First-principles data

Crystal & Case & Functional & Remark & Segregation energy from a substitutional site in bulk RhAl (negative if bound) [eV] \\
\hline
substitutional Mg at the Al site of the Σ5 (310)[001] symmetric tilt grain boundary in CsCl-type RhAl & solute at the Al site with the most free volume, 1 atom per 0.84 nm² & r2SCAN meta-GGA & not checked against measurements & -0.07 \\